DFT results

compound & case & theory & remark & result \\
\hline
clean AlN(10$\bar{1}$0) surface & C atom (in C4H10Ga; bonded to 3 H and C; one of 2 alike) of reacted GaEt3 (split into C4H10Ga (on Al and N) and C2H5 (on Al)), θ = 1.08 nm⁻² & PBEsol ΔSCF on r²SCAN+rVV10 geometries & its lab check passed, but had no case like this; other products may be lower & BE(C 1s) relative to E$_{vac}$ of the surface prior to adsorption (single-line experimental calibration) 290.34 eV \\
bare Al(111) & C atom (in C4H10AlO; bonded to 3 H and Al) of the adsorbed product of the step AlMe2(OiPr) → AlMe(OiPr)* + Me*, coverage 0.91 per nm² & PBEsol ΔSCF on r²SCAN+rVV10 geometries & its lab check passed, but had no case like this; the product may have lower forms; the hole is probably overscreened in this small cell & C 1s core-level binding energy relative to E$_{F}$ (calibrated against one experimental peak) 284.08 eV \\
clean Co(0001) & C atom (bonded to H, 2 C and Mo, and to Co of the surface) of intact adsorbed Mo(C6H6)2, θ = 1.19 nm⁻² & RPBE ΔSCF on r²SCAN+rVV10 geometries & its lab check passed, but had no case like this; partly dissociated, with a bond stretched by over 18% & C 1s core-level binding energy relative to E$_{F}$ (calibrated against one experimental peak) 284.19 eV \\
fluorinated wurtzite ZnO(10-10), with 11.9 F per nm² & C atom (bonded to O and 2 C; one of 2 alike) of intact adsorbed hexafluoroacetylacetone (enol), coverage 0.75 per nm² & r²SCAN ΔSCF on r²SCAN+rVV10 geometries & its lab check passed, but had no case like this; the surface is metastable, as it has a lower form; at best metastable, as a reacted form is lower; a bond of the surface opens; less sure, as electrons probably drifted into a level that the hole pulls down & BE(C 1s) relative to E$_{vac}$ of the surface prior to adsorption (single-line experimental calibration) 294.38 eV \\